DFT results

r²SCAN run on tantalum nitride [P-62m], Ag_i migration finished: Q_Bader(Ag), lowest-energy state = -0.75 e, Ag magnetic moment in the lowest-energy configuration = 0 Bohr magnetons, relaxation volume in the lowest-energy state = 21.2 Å3, nearest silver-nitrogen separation in the lowest-energy state = 2.14 Å, nearest silver-tantalum separation in the lowest-energy state = 2.35 Å